Simulation summary

| Compound | Symmetry | Functional | Remark | Configurational energy (I4/mmm ordering taken as zero) [meV atom⁻¹] |
|---|---|---|---|---|
| Mg4Pd3Cu | Cmcm | LDA | doubtful: it includes the strain energy of another functional's geometry | 0.263 |
| NbW2Al | I41/amd | TM | doubtful: it includes the strain energy of another functional's geometry | -13.44 |